Compound; System; Theory; Remark; Result
(In, Cl) co-doped rutile TiO2 with 2 In replacing Ti and 2 Cl replacing O in 8 formula units; lowest arrangement found, stress-free, space group Imma, the ideal rutile cell's axes a ≤ b; PBEsol on r2SCAN+rVV10 geometries; not checked against measurements; "average Born effective charge of Ti along the a axis 5.68 e; bb component of the Born effective charge tensor averaged over Ti sites 5.68 e; mean cc component of the Born effective charge tensor of Ti 6.48 e; average Born effective charge of In along the a axis 3.69 e; bb component of the Born effective charge tensor averaged over In sites 3.69 e; mean cc component of the Born effective charge tensor of In 3.98 e"
BaTiO3 (perovskite, 8 f.u. cell, 3 Sn in place of Ti); one quasi-random cell, stress-free, space group Cm, pseudocubic axes a ≤ b ≤ c; PBEsol on r2SCAN+rVV10 geometries; not checked against measurements; "average Born effective charge of Ti along the a axis 5.85 e; bb component of the Born effective charge tensor averaged over Ti sites 5.78 e; mean cc component of the Born effective charge tensor of Ti 5.78 e; average Born effective charge of O along the a axis -2.79 e; bb component of the Born effective charge tensor averaged over O sites -2.73 e; mean cc component of the Born effective charge tensor of O -2.73 e"
rutile TiO2 with 2 Y for Ti and 2 interstitial H in 8 formula units; lowest arrangement found, stress-free, space group Ima2, the ideal rutile cell's axes a ≤ b; PBEsol on r2SCAN+rVV10 geometries; not checked against measurements; "average Born effective charge of Ti along the a axis 5.60 e; bb component of the Born effective charge tensor averaged over Ti sites 5.60 e; mean cc component of the Born effective charge tensor of Ti 6.29 e; average Born effective charge of Y along the a axis 4.24 e; bb component of the Born effective charge tensor averaged over Y sites 4.24 e; mean cc component of the Born effective charge tensor of Y 4.63 e"
Y/Al co-doped CaTiO3 perovskite (1 Y replacing Ca and 1 Al replacing Ti per 8 f.u.); one quasi-random cell, stress-free, space group P1, pseudocubic axes a ≤ b ≤ c; PBEsol on r2SCAN+rVV10 geometries; not checked against measurements; "average Born effective charge of Ti along the a axis 6.65 e; bb component of the Born effective charge tensor averaged over Ti sites 6.65 e; mean cc component of the Born effective charge tensor of Ti 6.46 e; average Born effective charge of Al along the a axis 3.87 e; bb component of the Born effective charge tensor averaged over Al sites 3.83 e; mean cc component of the Born effective charge tensor of Al 3.94 e"
(Al, Li) co-doped anatase TiO2 (1 Al_Ti + 1 Li_i in 8 f.u.); lowest arrangement found, stress-free, space group P222, the ideal anatase cell's axes a ≤ b; PBEsol on r2SCAN+rVV10 geometries; not checked against measurements; "average Born effective charge of Ti along the a axis 6.35 e; bb component of the Born effective charge tensor averaged over Ti sites 6.35 e; mean cc component of the Born effective charge tensor of Ti 5.48 e; average Born effective charge of Al along the a axis 3.57 e; bb component of the Born effective charge tensor averaged over Al sites 3.57 e; mean cc component of the Born effective charge tensor of Al 3.58 e"
perovskite SrTiO3 with 1 La for Sr and 1 Al for Ti in 4 formula units; lowest arrangement found, (001) film at 0% biaxial strain, space group P1, pseudocubic axes a ≤ b; PBEsol on r2SCAN+rVV10 geometries; "not checked against measurements; for one orientation of the dopants"; "average Born effective charge of Ti along the a axis 6.34 e; bb component of the Born effective charge tensor averaged over Ti sites 6.60 e; mean cc component of the Born effective charge tensor of Ti 6.48 e; average Born effective charge of Al along the a axis 3.92 e; bb component of the Born effective charge tensor averaged over Al sites 3.85 e; mean cc component of the Born effective charge tensor of Al 3.99 e"
rutile TiO2 with 1 Ca for Ti and 2 interstitial H in 8 formula units; lowest arrangement found, stress-free, space group Cm, the ideal rutile cell's axes a ≤ b; PBEsol on r2SCAN+rVV10 geometries; not checked against measurements; "average Born effective charge of Ti along the a axis 5.49 e; bb component of the Born effective charge tensor averaged over Ti sites 6.01 e; mean cc component of the Born effective charge tensor of Ti 6.35 e; average Born effective charge of Ca along the a axis 2.56 e; bb component of the Born effective charge tensor averaged over Ca sites 2.71 e; mean cc component of the Born effective charge tensor of Ca 2.94 e"
SrTiO3 (perovskite, 4 f.u. cell, 3 Ba in place of Sr); lowest arrangement found, (001) film clamped to the lattice of SrVO3, space group P4mm, pseudocubic axes a ≤ b; PBEsol on r2SCAN+rVV10 geometries; "not checked against measurements; functionals give different forms of the perovskite cell; for one orientation of the dopants"; "average Born effective charge of Ti along the a axis 6.86 e; bb component of the Born effective charge tensor averaged over Ti sites 6.86 e; mean cc component of the Born effective charge tensor of Ti 4.52 e; average Born effective charge of O along the a axis -3.19 e; bb component of the Born effective charge tensor averaged over O sites -3.19 e; mean cc component of the Born effective charge tensor of O -2.47 e"
rutile-type TiO2–HfO2 superlattice with (100) interfaces; 3 and 1 cation planes in turn, stress-free, space group P2, the ideal rutile cell's axes; PBEsol on r2SCAN+rVV10 geometries; not checked against measurements; "average Born effective charge of Ti along the a axis 5.73 e; bb component of the Born effective charge tensor averaged over Ti sites 6.07 e; mean cc component of the Born effective charge tensor of Ti 7.08 e; average Born effective charge of Hf along the a axis 6.79 e; bb component of the Born effective charge tensor averaged over Hf sites 5.95 e; mean cc component of the Born effective charge tensor of Hf 6.14 e"
rutile-phase TiO2; (101) film at +3% biaxial strain, space group P1, the ideal rutile cell's axes; PBEsol on r2SCAN+rVV10 geometries; not checked against measurements; "average Born effective charge of Ti along the a axis 5.59 e; bb component of the Born effective charge tensor averaged over Ti sites 5.69 e; mean cc component of the Born effective charge tensor of Ti 7.49 e; average Born effective charge of O along the a axis -2.80 e; bb component of the Born effective charge tensor averaged over O sites -2.84 e; mean cc component of the Born effective charge tensor of O -3.75 e"
anatase-type TiO2 with 1 Be on the Ti sublattice and 1 Be in interstitial positions per 8 formula units; lowest arrangement found, stress-free, space group P1, the ideal anatase cell's axes a ≤ b; PBEsol on r2SCAN+rVV10 geometries; not checked against measurements; "average Born effective charge of Ti along the a axis 6.13 e; bb component of the Born effective charge tensor averaged over Ti sites 6.41 e; mean cc component of the Born effective charge tensor of Ti 5.18 e; average Born effective charge of Be along the a axis 2.01 e; bb component of the Born effective charge tensor averaged over Be sites 2.10 e; mean cc component of the Born effective charge tensor of Be 2.16 e"
anatase (TiO2)_8 containing 6 substitutional Hf at Ti positions; one quasi-random cell, stress-free, space group C2/m, the ideal anatase cell's axes a ≤ b; PBEsol on r2SCAN+rVV10 geometries; not checked against measurements; "average Born effective charge of Ti along the a axis 5.84 e; bb component of the Born effective charge tensor averaged over Ti sites 5.73 e; mean cc component of the Born effective charge tensor of Ti 4.95 e; average Born effective charge of Hf along the a axis 5.47 e; bb component of the Born effective charge tensor averaged over Hf sites 5.47 e; mean cc component of the Born effective charge tensor of Hf 5.13 e"
SrTiO3 (perovskite, 4 f.u. cell, 3 Ba in place of Sr); lowest arrangement found, (111) film at 0% biaxial strain, space group Pm, pseudocubic axes a ≤ b ≤ c; PBEsol on r2SCAN+rVV10 geometries; "not checked against measurements; for one orientation of the dopants"; "average Born effective charge of Ti along the a axis 6.55 e; bb component of the Born effective charge tensor averaged over Ti sites 6.35 e; mean cc component of the Born effective charge tensor of Ti 6.35 e; average Born effective charge of O along the a axis -3.09 e; bb component of the Born effective charge tensor averaged over O sites -3.03 e; mean cc component of the Born effective charge tensor of O -3.03 e"
rutile TiO2 supercell (8 formula units) containing 1 oxygen vacancy and 2 Nd substituting for Ti; lowest arrangement found, stress-free, space group P1, the ideal rutile cell's axes a ≤ b; PBEsol on r2SCAN+rVV10 geometries; "not checked against measurements; the rutile cell is partly reconstructed"; "average Born effective charge of Ti along the a axis 4.73 e; bb component of the Born effective charge tensor averaged over Ti sites 4.84 e; mean cc component of the Born effective charge tensor of Ti 5.55 e; average Born effective charge of Nd along the a axis 3.97 e; bb component of the Born effective charge tensor averaged over Nd sites 4.26 e; mean cc component of the Born effective charge tensor of Nd 4.41 e"
La/Ga co-doped SrTiO3 perovskite (2 La replacing Sr and 2 Ga replacing Ti per 8 f.u.); one quasi-random cell, stress-free, space group Amm2, pseudocubic axes a ≤ b ≤ c; PBEsol on r2SCAN+rVV10 geometries; "not checked against measurements; its symmetry isn't settled"; "average Born effective charge of Ti along the a axis 6.93 e; bb component of the Born effective charge tensor averaged over Ti sites 6.55 e; mean cc component of the Born effective charge tensor of Ti 6.55 e; average Born effective charge of Ga along the a axis 3.38 e; bb component of the Born effective charge tensor averaged over Ga sites 4.13 e; mean cc component of the Born effective charge tensor of Ga 4.13 e"
rutile TiO2 with 2 Y for Ti and 1 Mo for Ti in 8 formula units; lowest arrangement found, stress-free, space group Imm2, the ideal rutile cell's axes a ≤ b; PBEsol on r2SCAN+rVV10 geometries; not checked against measurements; "average Born effective charge of Ti along the a axis 5.19 e; bb component of the Born effective charge tensor averaged over Ti sites 5.19 e; mean cc component of the Born effective charge tensor of Ti 6.11 e; average Born effective charge of Mo along the a axis 4.98 e; bb component of the Born effective charge tensor averaged over Mo sites 4.98 e; mean cc component of the Born effective charge tensor of Mo 5.32 e"
Na/F co-doped SrTiO3 perovskite (1 Na replacing Sr and 1 F replacing O per 8 f.u.); lowest arrangement found, stress-free, space group Cm, pseudocubic axes a ≤ b ≤ c; PBEsol on r2SCAN+rVV10 geometries; not checked against measurements; "average Born effective charge of Ti along the a axis 6.94 e; bb component of the Born effective charge tensor averaged over Ti sites 6.94 e; mean cc component of the Born effective charge tensor of Ti 6.59 e; average Born effective charge of O along the a axis -3.18 e; bb component of the Born effective charge tensor averaged over O sites -3.18 e; mean cc component of the Born effective charge tensor of O -3.00 e"
CaTiO3 (perovskite, 8 f.u. cell, 3 Hf in place of Ti); one quasi-random cell, stress-free, space group P1, pseudocubic axes a ≤ b ≤ c; PBEsol on r2SCAN+rVV10 geometries; not checked against measurements; "average Born effective charge of Ti along the a axis 6.36 e; bb component of the Born effective charge tensor averaged over Ti sites 6.04 e; mean cc component of the Born effective charge tensor of Ti 6.32 e; average Born effective charge of O along the a axis -2.85 e; bb component of the Born effective charge tensor averaged over O sites -2.87 e; mean cc component of the Born effective charge tensor of O -2.87 e"
rutile TiO2 with 2 Sc for Ti and 1 O vacancy in 8 formula units; lowest arrangement found, (110) film clamped to the lattice of MoO2, space group Cm, the ideal rutile cell's axes a ≤ b; PBEsol on r2SCAN+rVV10 geometries; "not checked against measurements; for one orientation of the dopants"; "average Born effective charge of Ti along the a axis 4.88 e; bb component of the Born effective charge tensor averaged over Ti sites 4.76 e; mean cc component of the Born effective charge tensor of Ti 5.91 e; average Born effective charge of Sc along the a axis 3.71 e; bb component of the Born effective charge tensor averaged over Sc sites 3.67 e; mean cc component of the Born effective charge tensor of Sc 4.71 e"
(La, F) co-doped rutile TiO2 with 2 La replacing Ti and 2 F replacing O in 8 formula units; lowest arrangement found, stress-free, space group P1, the ideal rutile cell's axes a ≤ b; PBEsol on r2SCAN+rVV10 geometries; "not checked against measurements; the rutile cell is partly reconstructed"; "average Born effective charge of Ti along the a axis 4.77 e; bb component of the Born effective charge tensor averaged over Ti sites 4.96 e; mean cc component of the Born effective charge tensor of Ti 6.06 e; average Born effective charge of La along the a axis 4.25 e; bb component of the Born effective charge tensor averaged over La sites 4.65 e; mean cc component of the Born effective charge tensor of La 4.33 e"
anatase TiO2 with 1 Dy for Ti and 1 interstitial H in 8 formula units; lowest arrangement found, stress-free, space group P1, the ideal anatase cell's axes a ≤ b; PBEsol on r2SCAN+rVV10 geometries; not checked against measurements; "average Born effective charge of Ti along the a axis 6.01 e; bb component of the Born effective charge tensor averaged over Ti sites 6.26 e; mean cc component of the Born effective charge tensor of Ti 5.44 e; average Born effective charge of Dy along the a axis 3.73 e; bb component of the Born effective charge tensor averaged over Dy sites 4.22 e; mean cc component of the Born effective charge tensor of Dy 4.25 e"
rutile-type TiO2–SiO2 superlattice with (100) interfaces; 2 and 2 cation planes in turn, stress-free, space group Pmn21, the ideal rutile cell's axes; PBEsol on r2SCAN+rVV10 geometries; not checked against measurements; "average Born effective charge of Ti along the a axis 4.33 e; bb component of the Born effective charge tensor averaged over Ti sites 4.78 e; mean cc component of the Born effective charge tensor of Ti 7.62 e; average Born effective charge of Si along the a axis 5.06 e; bb component of the Born effective charge tensor averaged over Si sites 4.46 e; mean cc component of the Born effective charge tensor of Si 4.18 e"
rutile-type TiO2–GeO2 superlattice with (001) interfaces; 3 and 3 cation planes in turn, stress-free, space group Amm2, the ideal rutile cell's axes a ≤ b; PBEsol on r2SCAN+rVV10 geometries; not checked against measurements; "average Born effective charge of Ti along the a axis 5.92 e; bb component of the Born effective charge tensor averaged over Ti sites 5.92 e; mean cc component of the Born effective charge tensor of Ti 5.98 e; average Born effective charge of Ge along the a axis 4.28 e; bb component of the Born effective charge tensor averaged over Ge sites 4.28 e; mean cc component of the Born effective charge tensor of Ge 5.50 e"
(Mg, H) co-doped anatase TiO2 (1 Mg_Ti + 2 H_i in 16 f.u.); lowest arrangement found, stress-free, space group P1, the ideal anatase cell's axes a ≤ b; PBEsol on r2SCAN+rVV10 geometries; not checked against measurements; "average Born effective charge of Ti along the a axis 6.35 e; bb component of the Born effective charge tensor averaged over Ti sites 6.35 e; mean cc component of the Born effective charge tensor of Ti 5.44 e; average Born effective charge of Mg along the a axis 2.27 e; bb component of the Born effective charge tensor averaged over Mg sites 2.29 e; mean cc component of the Born effective charge tensor of Mg 2.50 e"
(In, Li) co-doped anatase TiO2 (1 In_Ti + 1 Li_i in 8 f.u.); lowest arrangement found, stress-free, space group Cm, the ideal anatase cell's axes a ≤ b; PBEsol on r2SCAN+rVV10 geometries; not checked against measurements; "average Born effective charge of Ti along the a axis 6.25 e; bb component of the Born effective charge tensor averaged over Ti sites 6.26 e; mean cc component of the Born effective charge tensor of Ti 5.51 e; average Born effective charge of In along the a axis 3.75 e; bb component of the Born effective charge tensor averaged over In sites 3.75 e; mean cc component of the Born effective charge tensor of In 3.91 e"
a (001) superlattice of perovskite SrTiO3 and BaZrO3; 2 and 2 cation planes in turn, stress-free, space group Pc, pseudocubic axes a ≤ b; PBEsol on r2SCAN+rVV10 geometries; not checked against measurements; "average Born effective charge of Ti along the a axis 5.31 e; bb component of the Born effective charge tensor averaged over Ti sites 5.31 e; mean cc component of the Born effective charge tensor of Ti 6.15 e; average Born effective charge of Zr along the a axis 6.16 e; bb component of the Born effective charge tensor averaged over Zr sites 6.16 e; mean cc component of the Born effective charge tensor of Zr 6.37 e"
periodic (111) heterostructure of alternating SrTiO3 and LaAlO3 perovskite layers; 2 and 2 cation planes in turn, stress-free, space group R3, pseudocubic axes a ≤ b ≤ c; PBEsol on r2SCAN+rVV10 geometries; "not checked against measurements; functionals give different space groups"; "average Born effective charge of Ti along the a axis 6.00 e; bb component of the Born effective charge tensor averaged over Ti sites 5.99 e; mean cc component of the Born effective charge tensor of Ti 6.00 e; average Born effective charge of Al along the a axis 3.42 e; bb component of the Born effective charge tensor averaged over Al sites 3.42 e; mean cc component of the Born effective charge tensor of Al 3.42 e"
rutile TiO2; (100) film strained 25% of the way to the lattice of RuO2, space group Pnnm, the ideal rutile cell's axes; PBEsol on r2SCAN+rVV10 geometries; "not checked against measurements; its symmetry isn't settled"; "average Born effective charge of Ti along the a axis 6.40 e; bb component of the Born effective charge tensor averaged over Ti sites 6.36 e; mean cc component of the Born effective charge tensor of Ti 7.63 e; average Born effective charge of O along the a axis -3.20 e; bb component of the Born effective charge tensor averaged over O sites -3.18 e; mean cc component of the Born effective charge tensor of O -3.82 e"
Sn-substituted rutile TiO2 (1 Sn_Ti per 8-f.u. cell); stress-free, space group C2/m, the ideal rutile cell's axes a ≤ b; PBEsol on r2SCAN+rVV10 geometries; not checked against measurements; "average Born effective charge of Ti along the a axis 6.06 e; bb component of the Born effective charge tensor averaged over Ti sites 6.06 e; mean cc component of the Born effective charge tensor of Ti 7.39 e; average Born effective charge of Sn along the a axis 4.74 e; bb component of the Born effective charge tensor averaged over Sn sites 4.74 e; mean cc component of the Born effective charge tensor of Sn 5.22 e"
anatase TiO2 with 1 Hf for Ti in 8 formula units; (101) film at +2% biaxial strain, space group P1, the ideal anatase cell's axes; PBEsol on r2SCAN+rVV10 geometries; not checked against measurements; "average Born effective charge of Ti along the a axis 6.60 e; bb component of the Born effective charge tensor averaged over Ti sites 6.15 e; mean cc component of the Born effective charge tensor of Ti 5.52 e; average Born effective charge of Hf along the a axis 5.91 e; bb component of the Born effective charge tensor averaged over Hf sites 5.65 e; mean cc component of the Born effective charge tensor of Hf 5.75 e"
rutile-phase TiO2; (100) film strained 50% of the way to the lattice of MoO2, space group Pnnm, the ideal rutile cell's axes; PBEsol on r2SCAN+rVV10 geometries; not checked against measurements; "average Born effective charge of Ti along the a axis 5.91 e; bb component of the Born effective charge tensor averaged over Ti sites 6.21 e; mean cc component of the Born effective charge tensor of Ti 7.70 e; average Born effective charge of O along the a axis -2.96 e; bb component of the Born effective charge tensor averaged over O sites -3.10 e; mean cc component of the Born effective charge tensor of O -3.85 e"
TiO2 in the rutile structure with 2 N in place of O and 1 vacant O site for every 16 formula units; lowest arrangement found, stress-free, space group Cm, the ideal rutile cell's axes a ≤ b; PBEsol on r2SCAN+rVV10 geometries; not checked against measurements; "average Born effective charge of Ti along the a axis 5.82 e; bb component of the Born effective charge tensor averaged over Ti sites 5.82 e; mean cc component of the Born effective charge tensor of Ti 7.17 e; average Born effective charge of O along the a axis -2.99 e; bb component of the Born effective charge tensor averaged over O sites -2.99 e; mean cc component of the Born effective charge tensor of O -3.67 e"